Q: What does PBEsol give for Hg2Mg3S2Te3 (Imm2)?
A: The volume is 29.2 Å³ per atom.

Q: What does LDA give for Hf3PtS3Se5 (P3m1) (-1% biaxial strain parallel to (0001)) (remark: doubtful: the gap is so narrow that the bands may be crossed or inverted)?
A: The calculated band gap is 0.06 eV.

Q: What does r²SCAN give for GeMgO3 (C2/m)?
A: The lowest optical phonon at the zone centre (negative if imaginary) is 109.2 cm⁻¹, the mean lattice thermal conductivity at 300 K is 23.93 W/(m K) and the mean lattice thermal conductivity at 300 K with a single isotope of each element is 24.96 W/(m K).

Q: What does PBEsol give for Au2ScTi (P4/mmm)?
A: The volume is 17.8 Å³ per atom.

Task: estimate the HSE06 result for GaGeAs (R-3m) (on the lattice of GaGeSb).
Answer: calculated band gap 0.00 eV

Q: What does vdW-DF3-opt2 give for scheelite-type BaWO4 (I41/a)?
A: The volume is 16.8 Å³ per atom.

Q: What does HSE06 give for BaGeO3 (R-3)?
A: The calculated smallest direct gap is 5.382 eV.

Q: What does PBEsol give for Cu2Ti3W (P4/mmm) (remark: without LO-TO splitting)?
A: The highest zone-center phonon is 272 cm⁻¹.